Calculated properties

formula	symmetry	method	remark	energy of mixing from Pd3Cu5 and Pd3Au5 in the Cmmm structure [meV/atom]
Au$_4$CuPd$_3$	Cmmm	HSE06	doubtful: it includes the strain energy of another functional's geometry	-13.10